Task: estimate the DSH result for GdAgOSe (P4/nmm).
Answer: largest spin moment on one atom 6.933 μB

Q: What does DFT-r2SCAN give for LiNiI4 (P2/m) (remark: doubtful: it includes the strain energy of another functional's geometry)?
A: The formation energy is -0.69 eV per atom.

Q: What does PET-OMAD-S (machine-learned potential) give for Ta2Sn2S6TeSe (Cm)?
A: The bulk modulus is 21 GPa.

Q: What does DFT-PBEsol give for Na5AuAs2 (R-3m)?
A: The elastic Debye temperature is 188.7 K.

Q: What does WC give for FeMnGe (P63/mmc) (at p = 9 GPa)?
A: The density of states within about 0.2 eV of the Fermi level is 0.711 states/eV per atom, the spin polarisation near the Fermi level is 0.94 % and the largest spin moment on one atom is 2.080 μB.

Q: What does HISS give for ludlockite Fe4PbAs10O22 (-0.5% (001) biaxial strain) (remark: not the ground state)?
A: The magnetic moment is 0.54 μB per atom.

Q: What does r²SCAN+D3(BJ) give for InGaAlSe3 (Cm) (on the lattice of InGaAlTe3)?
A: The mean distance to the nearest neighbour is 2.519 Å and the mean distance from the Se site to its 3 nearest neighbours is 2.602 Å.

Task: estimate the PBEsol+DMFT result for PdFeHf2P2 (P-4m2).
Answer: largest lasting moment of a d shell in the paramagnet 0.000 μB and largest instantaneous moment of a d shell 1.628 μB

Task: estimate the DFT-HSE06 result for Ga2Tl2S3Te (Pm).
Answer: computed band gap 0.73 eV

Task: estimate the DFT-r2SCAN result for Ga8Mn3Hf (P3m1).
Answer: volume 16.2 Å³ per atom

Task: estimate the DFT-HSE06 result for Ag2SrBaSb2 (P-3m1).
Answer: computed smallest direct gap 0.977 eV

Q: What does DD-r²SCANH give for WAlO4 (C2/m) (+1% biaxial strain in the (100) plane)?
A: The computed smallest direct gap is 2.748 eV.